r2SCAN+rVV10 gives an NbOI2-type monolayer of NbOClBr (Cl above, Br below) (in a form with the cell's two metals shifted opposite ways, on the polar form's lattice) (remark: not checked against measurements) an energy relative to the polar form of 7.73 meV per 8-atom cell.